the reactant complex of the gas-phase protolysis Al(CH3)2Cl + (CH3)2NNH2 → Al(CH3N(CH3)NH)(CH3)Cl + CH4, singlet / ωB97X-D3(BJ) / entropy difference ΔS vs. free reactants (298 K, 1 bar): -188.3 J/(mol K) / sum of Hirshfeld charges on the atoms of the first reactant: -0.32 e
a-In-Zn-O (cation ratio In:Zn = 1:2), Zn atom (bonded to 5 O; 3.44 Å from the defect) at interstitial H (charge +1; as a hydroxyl; nearest metals Zn at 2.5 Å, Zn at 2.6 Å, Zn at 2.6 Å, Zn at 2.7 Å and Zn at 2.9 Å) / DFT-r2SCAN (remark: not checked against measurements; a learned potential made the glass; without the cell's charged background, about 0.2 eV higher per unit of positive charge; with the core hole its sign may differ) / Zn 1s XPS binding energy shift (initial-state approximation) referenced to the mean of all Zn sites in the defect-free film: -0.53 eV / initial-state chemical shift of the Zn 1s XPS binding energy from the same atom's defect-free value: 0.00 eV